Simulation summary

- SiGe in P6<sub>3</sub>mc, initial symmetry P63mc: DFT-PBE elastic stiffness constant C<sub>33</sub> 178.3 GPa, elastic stiffness constant C<sub>44</sub> 43.94 GPa
- TaSi<sub>4</sub>C<sub>5</sub> in P3m1: GFN1-xTB (tight binding) elastic stiffness constant C<sub>33</sub> 381.0 GPa, elastic stiffness constant C<sub>44</sub> 68.70 GPa